Computed values

MnS (space group R-3m) by MS2 => computed band gap 1.21 eV
SiO2 (space group Pna21, #33), ε = +3.6% along [001], all other strain components zero by mBJ => computed band gap 8.64 eV [experiment: unstrained SiO2 (amorphous, fused silica): band gap 8.9 eV]